Computed values

formula & space group & theory & remark & computed energy band gap [eV] \\
\hline
SnGeSSe & R3m, #160 & DFT (PBEsol) & doubtful: the gap is so narrow that the bands may be crossed or inverted & 0.1 \\